Computed values

| Formula | Space group | measured | Method | r2SCAN Eg w/ SOC [eV] |
|---|---|---|---|---|
| K3YAc2S6 | C2/m | - | r²SCAN+SOC | 3.01 |
| Bi1 Ca1 F5 | C2/c | - | r²SCAN+SOC | 3.78 |
| KTlAl2Br8 | R-3 | - | r²SCAN+SOC | 4.24 |
| ordered Hg0.25Cd0.75F2 | Pm-3m | - | r²SCAN+SOC | 2.62 |
| Tl2SiSe3 | P-1 | Tl2SiSe3 (phase not stated): band gap 2.1 eV | r²SCAN+SOC | 1.67 |
| K2 S6 Sn1 Y2 | C2/m | - | r²SCAN+SOC | 1.80 |
| Os1 Pd1 Sb2 Zr2 | I-42d | - | r²SCAN+SOC | 0.96 |
| Rh1 Sn1 Te1 | P2_1/c | - | r²SCAN+SOC | 0.21 |
| B2 Br8 K1 Li1 | R-3 | - | r²SCAN+SOC | 5.03 |
| C2 In1 Li1 O6 | R-3 | - | r²SCAN+SOC | 4.18 |
| Cd1 Cl4 Sn1 | P2/m | - | r²SCAN+SOC | 3.12 |
| SrCa2Cl6 | P-31m | - | r²SCAN+SOC | 6.17 |
| CaGeWO6 | P-31c | - | r²SCAN+SOC | 3.08 |
| C30H24N6 | P-1 | - | r²SCAN+SOC | 1.96 |
| C3H9NO3S | P2_12_12_1 | - | r²SCAN+SOC | 6.47 |
| H4 N1 O3 V1 | Pbcm | - | r²SCAN+SOC | 3.49 |
| Be2 P2 Ra1 | I4/mmm | - | r²SCAN+SOC | 0.64 |
| ordered Mg0.2Hg0.8Te | I-4m2 | - | r²SCAN+SOC | 0.00 |
| C22H32N2O11 | P1 | - | r²SCAN+SOC | 4.67 |
| F5 N3 O1 Zr4 | P2_1/c | - | r²SCAN+SOC | 2.83 |
| Ag2MgSnSe4 | I-4 | - | r²SCAN+SOC | 0.73 |
| TlHP2O7 | P21/c | - | r²SCAN+SOC | 2.68 |
| C18H11N3O2 | P1 | - | r²SCAN+SOC | 1.33 |
| C11H18O3 | P2_1 | - | r²SCAN+SOC | 4.68 |
| Hf2 N2 O1 | P1 | - | r²SCAN+SOC | 2.36 |
| Na1 Nb2 O8 P1 | P2_12_12_1 | - | r²SCAN+SOC | 2.94 |
| FrMgPO4·6H2O | F-43m | - | r²SCAN+SOC | 5.20 |
| elpasolite-type (NH4)2NaInF6 | - | - | r²SCAN+SOC | 6.17 |
| Hg1 Li1 Rb1 S2 | I-4m2 | - | r²SCAN+SOC | 1.53 |
| C8H2O4Cl4 | P2_1/c | - | r²SCAN+SOC | 3.35 |
| Cs1 Cu2 Sc3 Te6 | C2/m | - | r²SCAN+SOC | 0.08 |
| F1 S1 Sb1 | Pnma | - | r²SCAN+SOC | 1.54 |